rev-vdW-DF2 gives an ordered monolayer of the sulfonic acid C12H26O3S (R-SO3H → RSO3* + H*, R = dodecyl, H* on a surface anion) on ZrO2(001) (monoclinic, clean surface) (3.73 molecules/nm², 1 per cell) (remark: not checked against measurements; the surface may rebuild to a lower form) a reaction energy per molecule relative to the uncoated surface and gas-phase molecules (negative = favorable) of -3.65 eV and a reaction energy per unit area relative to the uncoated surface and gas-phase molecules (negative = favorable) of -13.6 eV/nm². BEEF-vdW on rev-vdW-DF2 geometries gives an ordered monolayer of the sulfonic acid C8H18O3S (R-SO3H → RSO3* + ½ H2, R = octyl) on bare Rh(111) (4.02 molecules per nm², 1 per cell) (remark: not checked against measurements) a reaction energy per molecule relative to the uncoated surface and gas-phase molecules (negative = favorable) of -1.21 eV and a Φ_bare of 5.36 eV. BEEF-vdW on rev-vdW-DF2 geometries gives an ordered monolayer of the carboxylic acid C12H24O3 (R-COOH → RCOO* + ½ H2, R = 11-hydroxyundecyl) on pristine Ta(110) (3.72 molecules/nm², 2 per cell) (remark: not checked against measurements; a carboxylate has bent over, and binds through its carbon too) a reaction energy per molecule relative to the uncoated surface and gas-phase molecules (negative = favorable) of -3.70 eV. r2SCAN+rVV10 on rev-vdW-DF2 geometries gives an ordered monolayer of the sulfonic acid C12H26O3S (R-SO3H → RSO3* + H*, R = dodecyl, H* on a surface anion) on bare tetragonal SrTiO3(001), SrO-ended (2.2 molecules per nm², 2 per cell) (remark: not checked against measurements) a reaction energy per molecule relative to the uncoated surface and gas-phase molecules (negative = favorable) of -3.97 eV. r2SCAN+rVV10 on rev-vdW-DF2 geometries predicts that an ordered monolayer of the thiol C6H5F9S (R-SH → RS* + H*, R = 1H,1H,2H,2H-perfluorohexyl, H* on a surface anion) on adsorbate-free anatase TiO2(101) (3.45 molecules/nm², 2 per cell) (remark: not checked against measurements; protons moved, so the layer isn't quite the equation's product) has a reaction energy per molecule relative to the uncoated surface and gas-phase molecules (negative = favorable) of -1.38 eV. rev-vdW-DF2 gives an ordered monolayer of the carboxylic acid C19H38O2 (R-COOH → RCOO* + H*, R = octadecyl, H* on a surface anion) on bare hexagonal La2O3(0001) (2.99 molecules per nm², 2 per cell) (remark: not checked against measurements; includes a rearrangement of the surface) a reaction energy per molecule relative to the uncoated surface and gas-phase molecules (negative = favorable) of -3.25 eV and a reaction energy per unit area relative to the uncoated surface and gas-phase molecules (negative = favorable) of -9.7 eV/nm². BEEF-vdW on rev-vdW-DF2 geometries gives an ordered monolayer of the amine C6H7N (R-NH2 → RNH2*, R = phenyl) on bare (110)-oriented RuO2 surface (5.1 molecules/nm², 2 per cell) (remark: not checked against measurements; r2SCAN+rVV10's magnetism here may be an artefact; without spin, though the layer may be magnetic) a reaction energy per molecule relative to the uncoated surface and gas-phase molecules (negative = favorable) of -0.81 eV. rev-vdW-DF2 predicts that an ordered monolayer of the thiol C12H26S (R-SH → RS* + ½ H2, R = dodecyl) on bare (110)-oriented RuAl surface (3.19 molecules/nm², 2 per cell) (remark: not checked against measurements; r2SCAN+rVV10's magnetism here may be an artefact) has a reaction energy per molecule relative to the uncoated surface and gas-phase molecules (negative = favorable) of -2.98 eV, a reaction energy per unit area relative to the uncoated surface and gas-phase molecules (negative = favorable) of -9.5 eV/nm² and a Φ_bare of 4.95 eV.